DFT results

crystal & space group & system & method & result \\
\hline
SnZnS2 & Pm & -4.5% biaxial strain in the (010) plane, other dimensions held & rev-vdW-DF2 & strain energy per atom 21.38 meV/atom; average in-plane stress (tensile positive) -3.240 GPa \\
ordered Sn0.125Si0.875 & P-43m, #215 & +1.5% uniaxial strain along [110] & PET-OMat-S (machine-learned potential) & strain energy per atom 1.751 meV/atom; σ_uniaxial (tensile > 0) 1.788 GPa \\